Calculated properties

CsICl₆ (R3̄m), S atom occupying a Cl lattice site (S_Cl), 1 in 24 | HSE06 hybrid DFT | theoretical HOMO-LUMO gap 1.606 eV | net μ_spin per cell 1 μ_B | largest single-site spin moment (m_max) 0.718 μ_B